Calculated properties

1. trigonal C1 N2 Nd1 O2 Tb1 (P3m1): r²SCAN (remark: 4f levels left out) E_hull 11 meV atom⁻¹, mass per unit volume 5.96 g/cc